{"formula": "Pm-3m KTaO3(110) on R-3m RbTmO2(10-11)", "xc": "r2SCAN+rVV10", "work of separation (WoS) [J/m2]": 1.10, "d_min (film–substrate) [Å]": 1.86, "potential step due to the interface dipole [eV]": 2.55}